Computed values

Co-Al compound Co<sub>8</sub>Al (I4/mmm), (101) surface plane, 9.4 Å film; MEAM (force field); surface energy γ: 2.05 J/m^2
Sr-Au-Bi compound Sr<sub>2</sub>Au<sub>2</sub>Bi, (110) surface slab, about 14 Å thick (on the ordered crystal's own axes); DFT-HSE06; DOS within ~0.2 eV of E<sub>F</sub>: 0.250 states/eV per atom
barium vanadium oxide BaV<sub>3</sub>O<sub>8</sub> (R-3); DFT-PBEsol; DOS within ~0.4 eV of E<sub>F</sub>: 0.341 states/eV per atom; spin polarization around the Fermi energy: 88.65 %; largest on-site spin moment: 0.728 μ_B
Mg4 S7 Se1 Zn4 (Pm), point defect V<sub>Zn</sub><sup>0</sup> (site 3 of 4), 32-atom cell; CAM-B3LYP (remark: doubtful); theoretical max. energy gap near E<sub>F</sub>: 3.176 eV
orthorhombic BeSiN<sub>2</sub>(010) slab, 14.4 Å film; DFT-PBEsol; theoretical bandgap energy: 3.37 eV
NiWO4 (P2/c), Au substituting for Ni, 1 in 4; DFT-HSE06 (remark: not the ground state); substitution energy E<sub>sub</sub>: 5.26 eV
As1 P2 Ta3 (P-6m2); DFT (LDA); theoretical bandgap energy: 0.00 eV
Ba4AuAg2 (C2/m); DFT-HSE06; DOS within ~0.2 eV of E<sub>F</sub>: 0.630 states/eV per atom
Ti (P6/mmm), La substituting for Ti (14-fold site), 2.78% La; mBEEF; DOS within ~0.4 eV of E<sub>F</sub>: 1.124 states/eV per atom
Pd-Ag-Sn compound PdAg<sub>5</sub>Sn<sub>2</sub> (P3m1), (11-20) surface plane, 7.7 Å film; DFT-PBEsol; average nearest-neighbor distance: 2.735 Å; geometric slab thickness excluding atomic radii: 7.224 Å; shortest nearest-neighbor distance: 2.600 Å
nickel copper gold telluride Ni<sub>2</sub>CuAuTe<sub>8</sub> (C2/m); DFT (LDA); DOS within ~0.4 eV of E<sub>F</sub>: 0.551 states/eV per atom
Cu2 Ga1 Hf2 In1 Pd2 (P-4m2), point defect Hf<sub>Cu</sub><sup>0</sup>, 32-atom cell; DFT-PBEsol; DOS within ~0.4 eV of E<sub>F</sub>: 0.399 states/eV per atom
Y-Ru-Pt compound Y<sub>4</sub>RuPt<sub>3</sub> (P4/mmm); DFT-PBEsol; DOS within ~0.4 eV of E<sub>F</sub>: 0.445 states/eV per atom
rubidium niobium chloride RbNbCl<sub>6</sub> (R-3), (11-20) surface plane, 4.7 Å film; N12-SX; E<sub>vac</sub> − E<sub>CBM</sub>: 4.58 eV
zirconium tantalum niobium nitride ZrTa<sub>2</sub>NbN<sub>4</sub> (P-6m2), point defect H<sub>i</sub><sup>0</sup>, 32-atom cell, from the pure elements; PET-OMAD-S (machine-learned potential); defect formation energy: 0.71 eV
As2 Cu1 Mg2 O8 (P-1), point defect V<sub>Mg</sub><sup>0</sup>, 26-atom cell, from the pure elements; SevenNet-l3i5 (machine-learned potential); defect formation energy: 7.73 eV